Simulation summary

Crystal  Case  Functional  Remark  F 1s binding energy minus that of F bonded to C in gaseous CHF$_3$ [eV]
non-crystalline HfO$_2$ carrying 6.7 fluorine atoms per nm² of surface  F atom (bonded to C, and to Hf of the surface) of intact adsorbed CHF3, θ = 0.84 nm⁻²  PBEsol ΔSCF on r²SCAN+rVV10 geometries  not checked against measurements; one small patch, and a learned potential made the glass; the surface is metastable, as it has a lower form  -0.43